Simulation summary

We ran r²SCAN+rVV10 on C₁₆H₁₈O₆ (space group P1̄) and found that its mean net atomic charge of C from Bader analysis is 0.31 e, its mean net atomic charge of H from Bader analysis is 0.12 e and its mean net atomic charge of O from Bader analysis is -1.20 e.